DFT results

crystal; space group; theory; result
Cr4MnGaSi2; I4/mcm; r2SCAN; formation energy -0.16 eV per atom
cubic RhRb2Cl6; #225; r2SCAN+rVV10; "density 3.49 g/cm³; energy above competing phases -19 meV/atom; cohesive energy 3.24 eV/atom; states at Fermi level 0.73 per eV per atom"
cubic AlAuTh; #216; r2SCAN; formation energy -0.62 eV per atom
NbBi2; I4/mcm; r2SCAN; "density 11.44 g/cm³; cohesive energy 3.58 eV/atom; states at Fermi level 0.70 per eV per atom"
monoclinic iodosyl sulfate; #15; HSE06; computed band gap 3.08 eV
orthorhombic cesium trifluorostannate; #62; r2SCAN; formation energy -2.70 eV per atom
rhombohedral SrK2P6; #166; LAK; volume 27.4 Å³ per atom
Rb2MnCl6; Fm-3m; r2SCAN; "density 3.00 g/cm³; energy above competing phases -80 meV/atom; cohesive energy 3.14 eV/atom"